diamond(111):H, neutral S atom on C's site, 0.88 nm² cell | r2SCAN+rVV10 (remark: a carrier lies partly on the slab's underside; its electronic state is in doubt; the dopant has lost some of that site's bonds) | S Bader charge, third atomic layer: 0.51 e